{"formula": "AgCu2Ni", "sg": "No. 119", "case": "(100) surface plane, 7.4 Å thick layer", "xc": "r²SCAN", "E_vac − E_F [eV]": 4.57}
{"formula": "δ-tungsten mononitride", "sg": "No. 187", "case": "(11-20) surface plane, 5.7 Å thick layer", "xc": "GGA-PBE", "E_vac − E_F [eV]": 4.46, "measured": "WN (phase not stated): work function = 5 eV"}
{"formula": "Fe3Ni2", "case": "(001) film, approximately 13 Å in thickness, {100}-oriented in the parent tetragonal frame, cobalt in place of the outermost nickel", "xc": "GGA-PBEsol", "E_vac − E_F [eV]": 4.31}
{"formula": "CsCl-type AgLi", "sg": "No. 221", "case": "(110) surface plane, 9.0 Å thick layer", "xc": "rSCAN", "E_vac − E_F [eV]": 3.64}
{"formula": "Mn", "sg": "Fm-3m", "case": "(111) surface, 6.1 Å film", "xc": "GGA-PBE", "remark": "doubtful", "E_vac − E_F [eV]": 5.12, "measured": "Mn (I-43m): work function = 3.83 eV (average of many determinations)"}
{"formula": "bcc indium", "case": "(111) surface plane, 9.7 Å thick layer", "xc": "GGA-PBEsol", "E_vac − E_F [eV]": 4.02, "measured": "In (I4/mmm): work function = 4.09 eV (polycrystal, photoelectric effect)"}
{"formula": "LiCd", "sg": "Fd-3m", "case": "(311) surface, 7.8 Å film", "xc": "SCAN", "E_vac − E_F [eV]": 3.61}
{"formula": "NbN (niobium nitride)", "case": "(10-10) film, about 8 Å thick, with hafnium in place of the outermost niobium", "xc": "r²SCAN+SOC", "E_vac − E_F [eV]": 4.03}
{"formula": "VWC", "sg": "Pmn21", "case": "(100) surface, 4.4 Å film", "xc": "GGA-PBE", "E_vac − E_F [eV]": 4.18}
{"formula": "zinc-blende indium bismuthide", "case": "(110) surface plane, 19.4 Å thick layer", "xc": "GGA-PBE", "E_vac − E_F [eV]": 4.13}
{"formula": "Ni (nickel)", "case": "(001) surface plane, 5.2 Å thick layer", "xc": "GGA-PBE", "E_vac − E_F [eV]": 4.89, "measured": "work function = 5.22 eV ((001) face)"}
{"formula": "HfZrCN", "sg": "R3m", "case": "(11-20) surface, 9.7 Å film", "xc": "GGA-PBE", "E_vac − E_F [eV]": 3.16}
{"formula": "Al (aluminum)", "case": "(001) surface plane, 6.1 Å thick layer", "xc": "GGA-PBE", "E_vac − E_F [eV]": 4.34, "measured": "work function = 4.41 eV (fcc, (001) face)"}
{"formula": "NiPt", "sg": "No. 166", "case": "(11-20) surface plane, 9.4 Å thick layer", "xc": "LDA", "E_vac − E_F [eV]": 4.89}
{"formula": "PdNiGe2", "sg": "P21/m", "case": "(010) surface, 3.6 Å film", "xc": "GGA-PBE", "E_vac − E_F [eV]": 4.60}
{"formula": "GaPt2Sb", "sg": "No. 31", "case": "(100) surface plane, 5.7 Å thick layer", "xc": "GGA-PBE", "E_vac − E_F [eV]": 4.80}
{"formula": "SSeTi", "case": "sheet", "xc": "optB88-vdW", "remark": "doubtful", "E_vac − E_F [eV]": 5.52}
{"formula": "Ag3Au", "sg": "No. 12", "case": "(001) surface plane, 4.9 Å thick layer", "xc": "GGA-PBE", "E_vac − E_F [eV]": 4.84}
{"formula": "PtNiSi2", "sg": "Pmc21", "case": "(010) surface, 17.3 Å film", "xc": "GGA-PBEsol", "E_vac − E_F [eV]": 4.77}
{"formula": "orthorhombic osmium diboride", "case": "(100) surface plane, 5.7 Å thick layer", "xc": "GGA-PBEsol", "E_vac − E_F [eV]": 5.24}
{"formula": "B2CoNi", "sg": "No. 31", "case": "(100) surface plane, 4.5 Å thick layer", "xc": "r²SCAN+rVV10", "E_vac − E_F [eV]": 5.37}
{"formula": "Ru (ruthenium)", "case": "(001) film, about 9 Å thick, with platinum in place of the outermost ruthenium", "xc": "GGA-PBEsol", "E_vac − E_F [eV]": 5.48}
{"formula": "CoGe2RuV2", "sg": "No. 31", "case": "(100) surface plane, 9.4 Å thick layer", "xc": "GGA-PBEsol", "E_vac − E_F [eV]": 4.69}
{"formula": "rhombohedral molybdenum diboride", "case": "(11-20) surface plane, 7.5 Å thick layer", "xc": "GGA-PBEsol", "E_vac − E_F [eV]": 4.89}
{"formula": "NbAs (niobium arsenide)", "sg": "No. 109", "case": "(110) surface plane, 4.9 Å thick layer", "xc": "LDA", "E_vac − E_F [eV]": 4.91}
{"formula": "L12 Fe3Ge", "case": "(111) surface plane, 6.2 Å thick layer", "xc": "GGA-PBEsol", "E_vac − E_F [eV]": 4.85}
{"formula": "FeNi", "case": "(101) film, ~8 Å thick", "xc": "WC", "E_vac − E_F [eV]": 4.99}
{"formula": "NiSi2 (nickel disilicide)", "sg": "No. 225", "case": "(111) surface plane, 12.6 Å thick layer", "xc": "r²SCAN", "E_vac − E_F [eV]": 4.69, "measured": "NiSi2 (Fm-3m): work function = 5.03 eV"}
{"formula": "C3Ta2Ti", "sg": "No. 12", "case": "(100) surface plane, 13.2 Å thick layer", "xc": "GGA-PBEsol", "E_vac − E_F [eV]": 3.77}
{"formula": "CoPd", "sg": "No. 187", "case": "(11-20) surface plane, 5.3 Å thick layer", "xc": "GGA-PBEsol", "E_vac − E_F [eV]": 4.65}
{"formula": "MoAs2 (molybdenum diarsenide)", "sg": "No. 12", "case": "(100) surface plane, 4.0 Å thick layer", "xc": "GGA-PBEsol", "E_vac − E_F [eV]": 4.54}
{"formula": "CoAl (cobalt aluminide)", "sg": "No. 166", "case": "(10-10) surface plane, 4.6 Å thick layer", "xc": "GGA-PBE", "E_vac − E_F [eV]": 4.04}